Calculated properties

compound; space group; functional; calculated E_g [eV]; experimental value
Ta₃Al₅La₂Sr₆O₂₄; #166; DFT-HSE06; 4.99; -
Al₄ZnAg; #194; DFT-r2SCAN; 0.00; -
WSc₂O₆; #14; r2SCANh; 4.28; -
chromium diboride; #166; DFT-PBEsol; 0.00; CrB2 (P6/mmm): band gap = 0 eV (a metal, no gap)
Hf₂Ba₃O₇; #139; DD-r2SCANH with spin-orbit coupling; 6.14; -
TaLi₅O₅; #12; DFT-r2SCAN; 4.32; -
PbLi₂TeO₆; #146; DD-r2SCANH with spin-orbit coupling; 3.23; -
ordered In₀.₄Al₀.₆As; #44; DD-r2SCANH with spin-orbit coupling; 1.89; -
PbGeO4; I41/a; DFT-r2SCAN; 0.25; -
In₅Ni₃Zn₂Li₅O₁₅; #5; DFT-HSE06; 3.34; -
CuNOF₆; #5; r2SCAN+U+rVV10; 1.91; -
ordered Ga₂Te₁.₇₅Se₁.₂₅; #1; evGW0; 2.46; -
NbInS₂; #187; DFT-r2SCAN; 0.00; -
Ni₂WC₈N₈; #140; DFT-HSE06; 2.53; -
MoPb₃O₆; #15; DFT-HSE06; 3.20; -
ZnSiN2; I-42d; DFT-HSE06; 4.59; -